zinc-blende CuCl [F-43m], (110) surface, 7.5 Å film by r²SCAN -> electron affinity χ 3.43 eV
Nb2O5 (diniobium pentoxide) [Pmmn], (010) face, 12.8 Å film by r²SCAN -> electron affinity χ 4.36 eV; vs observed: Nb2O5 (phase not stated): electron affinity = 4.33 eV